1. a-InGaZnO (In:Ga:Zn = 2:1:1), O atom (bonded to 2 In and 1 Zn; 3.42 Å from the defect) at interstitial H (charge -1; as a hydroxyl; nearest metals Zn at 2.4 Å, Ga at 2.9 Å, In at 2.9 Å, In at 2.9 Å and In at 3.0 Å): HSE06 on r2SCAN geometries (remark: such values missed their lab check; a learned potential made the glass; it may ionize in a larger cell; metals trap two of the electrons, and in HSE06 such forms are almost never as stable as charge +1) nuclear quadrupole coupling constant C_Q of ¹⁷O 2.46 MHz
2. Mo(NH₂)Cl₄(a) + H(a) → Mo(NH₂)Cl₃(a) + HCl(a) step on a β-Mo₂N(001) slab with both Mo and N in the terminating layer: r2SCAN+rVV10//rev-vdW-DF2 (remark: this method puts whole depositions too far uphill; may include the slab's own magnetism) reaction energy at infinite separation of the adsorbed species 1.35 eV